LiMnF4·H2O in Pnma / r²SCAN+U / electron effective mass me* along the b direction: 2.8 m_0 / me* along c: 5.9 m_0 / a-axis electron effective mass: 6.1 m_0
Mg8In2Sn in C2/m / r2SCAN meta-GGA / volume-normalized absorption cross section of a small nanosphere in water (400–700 nm): 6.5 μm²/μm³ / volume-normalized absorption cross section of a small nanosphere in water (700–1350 nm): 2.0 μm²/μm³
KEu2CuS6 in Fddd / r2SCAN meta-GGA / shortest S–S distance: 2.09 angstrom / first-neighbor distance r(Cu–S): 2.27 angstrom / first-neighbor distance r(Eu–S): 2.81 angstrom / first-neighbor distance r(K–S): 3.20 angstrom
Ba2SrBi6Ta6O27 in Immm / r2SCAN meta-GGA / Ta 5d orbital occupancy per atom: 2.4 / centroid of the occupied Ta 5d PDOS (E_VBM = 0): -3.82 eV / O 2p orbital occupancy per atom: 5.0 / centroid of the occupied O 2p PDOS (E_VBM = 0): -2.49 eV
Ca2AuZn3 in Cm / r2SCAN meta-GGA / E_form: -0.48 eV atom⁻¹
Tl2S3 in Cmc21 / r²SCAN+rVV10 / energy separation between the two highest valence bands: 0.00 eV
Cd2(C4O4)(OH)2 in Pbca / HSE06 hybrid DFT / calculated VBM–CBM gap: 3.54 eV
BaCuPuSe3 in Cmcm / r²SCAN+rVV10 / Vzz(Ba): 2.31 ×10²¹ V/m² / Ba quadrupolar asymmetry parameter ηQ: 0.34 / abs(CQ) for Ba: 13.2 MHz / Ba NQR frequency ν_NQR (highest line): 6.71 MHz / Vzz(Cu): -1.29 ×10²¹ V/m² / Cu quadrupolar asymmetry parameter ηQ: 0.55
K9Fe2O7 in P2_13 / r²SCAN+U / calculated smallest valence-to-conduction band separation at the same k-point: 2.48 eV
V2S3 in P-1 / r2SCAN meta-GGA / net magnetization: 0.00 μB per atom
CsGaSiO4 in P6_3 / r2SCAN meta-GGA / effective mass of holes in the a–b plane: 25 m_0 / c-axis hole mass mh,c: 2.4 m_0
SrCa2ScSe4 in P2/m / r²SCAN+rVV10 / mean Sr Bader volume: 17.9 Å^3 / mean Ca Bader volume: 13.8 Å^3 / mean Sc Bader volume: 12.6 Å^3 / mean Se Bader volume: 35.8 Å^3
LiBa2Ge3 in Fddd / r2SCAN meta-GGA / mean Li Bader volume: 4.2 Å^3 / mean Ba Bader volume: 30.1 Å^3 / mean Ge Bader volume: 34.7 Å^3
Li2Pd in P6/mmm / r2SCAN meta-GGA / mean Li Bader volume: 3.6 Å^3 / mean Pd Bader volume: 34.3 Å^3
Ti4Sn2N in Pbam, 119Sn Mössbauer effect / r2SCAN meta-GGA / δ(Sn) relative to CaSnO3 or SnO2: 1.79 mm/s / Sn quadrupole splitting: 1.56 mm/s / Vzz(Sn): -18.1 ×10²¹ V/m² / Sn quadrupolar asymmetry parameter ηQ: 0.50
MgHgSe2 in Pna2_1 / r²SCAN+rVV10 / dE_g/dP: 54.6 meV/GPa / calculated volumetric deformation potential of the energy gap: -2.80 eV / calculated volume deformation potential of the minimum direct band gap: -2.80 eV / B: 51.4 GPa
YWO4Br in P-1 / r2SCAN meta-GGA / Br 4p orbital occupancy per atom: 5.5 / centroid of the occupied Br 4p PDOS (E_VBM = 0): -1.24 eV
Ca2Cu2US5 in C2/m / r2SCAN meta-GGA / average Ca Bader charge: 1.55 e / average Cu Bader charge: 0.46 e / average U Bader charge: 2.02 e / average S Bader charge: -1.21 e
Ti4Nb2In2C in I4/mmm / r2SCAN meta-GGA / real relative permittivity (n² − k²) at 633 nm: 3.1 / ε2 at 633 nm: 22
Y2AuGe in Amm2 / r2SCAN meta-GGA / bulk modulus B: 87 GPa
NbFe2Ru in F-43m / r2SCAN meta-GGA / density of states at the Fermi level: 0.36 per eV per atom
YbRhCu in Imma / r2SCAN meta-GGA / density of states at the Fermi level: 1.63 per eV per atom
LaRh2Sn in Pmmn / r2SCAN meta-GGA / interband part of Im ε(ω) at a photon energy of 0.5 eV: 35 / interband part of Im ε(ω) at a photon energy of 0.75 eV: 40 / interband part of Im ε(ω) at a photon energy of 1 eV: 43 / interband part of Im ε(ω) at a photon energy of 1.25 eV: 33 / interband part of Im ε(ω) at a photon energy of 1.5 eV: 24 / interband part of Im ε(ω) at a photon energy of 2 eV: 18
LiMn(PO4)F in P-1 / r²SCAN+U shifted to the HSE06 gap / lowest photon energy with direct absorption coefficient α_dir ≥ 1 μm⁻¹: 3.88 eV / calculated absorption onset relative to the band gap: 0.75 eV / lowest photon energy with direct absorption coefficient α_dir ≥ 10 μm⁻¹: 4.15 eV / direct optical absorption coefficient α at λ = 589 nm: 0.00 per μm / ideal PCE at 0.5 μm absorber thickness (direct transitions only): 1.3 %